Crystal & Space group & Case & Functional & Remark & Result \\
\hline
cubic BaFeO3 & Pm-3m & spins ferromagnetic & WC & - & density of states within about 0.4 eV of the Fermi level 0.269 states/eV per atom; spin polarisation near the Fermi level -19.54 %; largest spin moment on one atom 2.882 μB \\
hcp La & - & (0001) plane strained biaxially by +1.6%, remaining dimensions unchanged & r2SCAN & - & mean distance to the nearest neighbour 3.746 Å; shortest distance from La to its first shell of neighbours 3.746 Å; longest distance from La to its first shell of neighbours 3.884 Å \\
Sr$_2$NbTiO$_6$ & P4/mmm, #123 & (001)-plane biaxial strain: -1.5% & PBEsol & - & strain normal to the (001) plane 0.834 % \\
Ga2PC2 & I4/mmm & - & MACE-MPA-0 (machine-learned potential) & doubtful: it relaxed to a cell whose proportions differ from the given one's by over 8% & formation energy 0.84 eV per atom \\
Mg$_2$GeSiO$_6$ & R3, #146 & (0001)-plane biaxial strain: -2.4% & HSE06@PBE & - & theoretical band gap 7.02 eV \\
Mg$_4$SnSiO$_8$ & F-43m, #216 & - & rigid-ion Morse (force field) & - & shear modulus (Hill average) 57.57 GPa; Young's modulus (Hill average) 153.1 GPa; elastic constant C11 202.7 GPa; elastic constant C12 122.7 GPa; elastic constant C44 73.46 GPa; Poisson's ratio (Hill average) 0.329 \\
La$_3$LuO$_6$ & Cm, #8 & - & r2SCAN+rVV10 & doubtful & hole mass (harmonic mean over directions) 2.858 m_e \\
CdSnO3 & R32 & +3% biaxial strain in the (0001) plane, other dimensions held & MACE-MPA-0 (machine-learned potential) & without LO-TO splitting & highest zone-center phonon 557 cm⁻¹ \\